Calculated properties

TaNb4VC3 (Cm) was studied in HSE06 (remark: doubtful: it includes the strain energy of another functional's geometry), where its formation energy equals -0.65 eV/atom. Within SevenNet-l3i5+D3(BJ) (machine-learned potential), Mg2Ga2O2Se3 (P-3m1) is found to have a formation energy of -1.36 eV/atom. Within MACE-MPA-0 (machine-learned potential), Ta2AlC MAX phase is found to have a formation energy of -0.57 eV/atom. Within r2SCAN, tetragonal Co3Pt2Si5 (P4/mmm) is found to have a formation energy of -0.19 eV/atom.